Simulation summary

When Hf<sub>3</sub>CN<sub>2</sub> [P-3m1] is calculated with r²SCAN, from the optical spectrum, the intraband plasma frequency is 7.42 eV.